Formula & Space group & Case & Functional & Computed band gap [eV] \\
\hline
ZrWSi2 & #47 & at 3 GPa & PBEsol & 0.00 \\
elpasolite Cs2LiLaBr6 & Fm-3m & - & PBE0@PBE & 6.35 \\